Simulation summary

At the r2SCAN with HSE06 band edges level, indium incorporated on the cadmium sublattice in monoclinic Cu2CdSiSeS3 (space group No. 8) shows a ZPL for capture of a valence-band hole (initial charge state 0) of 1.65 eV, a lattice reorganization energy λ (h⁺ capture, initial q = 0) of 0.42 eV, a mean energy of the phonons coupled to hole capture by a centre of charge 0 of 31 meV, a lower-bound estimate of the Huang–Rhys parameter S for hole trapping in charge state 0 of 13.4, a classical barrier ΔE_b for non-radiative hole capture in the 0 charge state of 0.90 eV and an emission peak energy for radiative hole capture in charge state 0 of 1.23 eV.
At the r2SCAN+U level, the (110) face of cochromite (cobalt chromite) (half a plane of O termination above half a plane of Cr, half a plane of O and CoCrO2) shows a sphere-integrated magnetisation of the outermost chromium atoms of 2.16 μ_B and a sphere-integrated magnetisation of the outermost cobalt atoms of 2.42 μ_B.
At the r²SCAN level, Mg on Hf's site next to W on Hf's site in HfZrO4 (space group Pc) (an ordered alloy) (remark: some electrons of Mg_Hf–W_Hf(-5) may be the host's own; Mg_Hf–W_Hf(-5) may not be converged; some electrons of Mg_Hf–W_Hf(-6) may be the host's own; Mg_Hf–W_Hf(-6) may not be converged) shows a (5-/6-) thermodynamic transition level above the valence band edge of 4.77 eV.
At the r²SCAN level, the (001) surface of Sr3B2S6 (space group C2/c) (ending in S over Sr) shows an outward displacement of the outermost S atoms relative to the slab centre of 0.02 Å.
According to r²SCAN, the (100) face of ferruccite (sodium fluoroborate) (space group No. 63) (F termination above NaBF2) has a specific surface energy of 0.16 J/m².
According to r²SCAN, the (001) face of orthorhombic PrSn2 intermetallic (space group No. 65) (half a plane of Sn termination above Pr2Sn) has a half the trace of the surface stress tensor (tensile positive) of 0.2 N/m.
According to r2SCAN with HSE06 band edges, N on S's site in Cu6SnWS8 (space group F-43m) (site 16e at 0.88 0.88 0.88, in the growth that favours it most) has a defect formation energy at mid-gap of 2.23 eV.
According to r²SCAN, a neutral In vacancy in PtIn2 (space group Fm-3m) (In-rich) has a ΔE_f without atomic relaxation of 2.15 eV and a change in total magnetic moment of 0.0 μ_B.